O vacancy with 2 N in place of 2 O beside it near the interface of amorphous HfO$_2$ on amorphous SiO$_2$, a-HfO$_2$ side of interface 1, d = 1.2 Å; HSE06 hybrid DFT (remark: one site in one model); net spin moment (charge state +1): 1 μB; largest Hirshfeld spin of one atom, on N (charge state +1): 0.79 μB
free-standing Hf$_{0.5}$Zr$_{0.5}$O$_2$ slab (parent phase: monoclinic P21/c, orientation: ($\bar{1}$11), cation layers: 6), alternating Hf/Zr cation planes, unpassivated, 2 Lu_Hf + 1 V_O per 44 Å² surface cell, dopants in the top cation layer; r2SCAN+rVV10 (remark: not checked against measurements); solution energy (taking up bixbyite Lu2O3 and giving off monoclinic HfO2): -0.148 eV per Lu; change on doping in the vacuum-level step (face near the dopants minus far face): -0.87 eV
glassy Ga$_2$O$_3$, Ga atom (neighbours O at 1.81, 1.84 and 1.87 Å; H at 1.60 Å; nearest metal Ga at 3.04 Å; 1.6 Å from the defect) at an O vacancy holding two H (charge +2; as one H on metal and a hydroxyl; the missing O was bonded to 3 Ga; nearest metals Ga at 1.8 Å, Ga at 1.9 Å, Ga at 2.3 Å, Ga at 3.0 Å and Ga at 3.7 Å); LAK ΔSCF on r2SCAN geometries (remark: not checked against measurements; a learned potential made the glass; without the cell's charged background, about 0.2 eV higher per unit of positive charge); core-level Ga 2p binding-energy shift (relative to its element's mean in the defect-free film): 0.43 eV
clean MgO(100) surface, one impact of a neutral 5 eV H atom, incident along the normal, on a line that passes 1.09 Å from O at the top and 1.11 Å from Mg at the top, slab at 0 K; r2SCAN molecular dynamics (remark: not checked against measurements; one trajectory, not a mean); relaxed depth of the H that stays (below the host's highest atom, negative above it): 1.2 Å; number of the slab's bonds left broken (between the atoms that remain, after relaxing): 1; number of new bonds in the slab (between the atoms that remain, after relaxing): 0.00